First-principles data

* In₂MgNa₂S₅ (R3m, no. 160): r²SCAN+rVV10 ΔEf -1.21 eV per atom
* KIrCd3 (Pm-3m): r2SCAN meta-GGA ΔEf -0.04 eV per atom
* OSTh (P4/nmm, no. 129): r2SCAN meta-GGA ΔEf -3.36 eV per atom
* STaW (P4/nmm, no. 129): r²SCAN+rVV10 ΔEf -0.50 eV per atom
* Cu₂Ga₂La (I4/mmm, no. 139): r2SCAN meta-GGA ΔEf -0.48 eV per atom
* Mn₂SbTeTl (Cmcm, no. 63): r2SCAN meta-GGA ΔEf -0.34 eV per atom
* BeN₅V₄ (R3m, no. 160): r2SCAN meta-GGA ΔEf -1.24 eV per atom
* FILu₂O₂ (P4/nmm, no. 129): HSEsol ΔEf -3.45 eV per atom
* KP (P2₁2₁2₁, no. 19): r2SCAN meta-GGA ΔEf -0.56 eV per atom
* ThBC8 (P-1): r²SCAN+rVV10 ΔEf -0.05 eV per atom
* Be₂CrF₆ (C2/m, no. 12): r²SCAN+U ΔEf -3.20 eV per atom
* B₄Sc (P4/mbm, no. 127): r2SCAN meta-GGA ΔEf -0.53 eV per atom